Simulation summary

MnFe3O5 (Cmcm); r2SCAN+U and HSE06; frequency of the most intense IR-active phonon: 299 1/cm; highest infrared intensity among the vibrational modes: 1780 km/mol; total infrared absorption intensity: 7886 km/mol; highest polar LO phonon frequency: 647 1/cm